When monoclinic Mg4SSe3 (Cm, No. 8) (Cm order with 46% unlike pairs) is calculated with r²SCAN (remark: doubtful: it includes the strain energy of another functional's geometry), the ΔE relative to the Pm configuration is -0.303 meV per atom. We ran r²SCAN+rVV10 on monoclinic niobium dioxide (NbO2) (C2/m, No. 12) (+2.4% biaxial strain in the (100) plane) and found that its N(E) within ~0.4 eV of E_F is 0.253 states/eV per atom. We ran LDA on tetragonal Tl2SbBi (P4/mmm, No. 123) and found that its bulk modulus B_0 is 49 GPa. When monoclinic AlNbSb2Cl2 (P2/m, No. 10) (on the lattice of AlNbAs2Cl2) is calculated with PBE+D3(BJ), the N(E) within ~0.2 eV of E_F is 0.498 states/eV per atom.